Calculated properties

Mg3SSeTe in Cm by DFT (r2SCAN) (remark: without LO-TO splitting) => top zone-centre optical mode 329 cm^-1
Cs2Mg2Si2O7 in P-31m by hybrid DFT (HSE06) => calculated density 4.783 g/cc, mean NN distance 1.937 Å, a-axis lattice constant 5.343 Å, unit cell dimension c 6.776 Å, mean Cs-site bond distance (CN = 20) 3.206 Å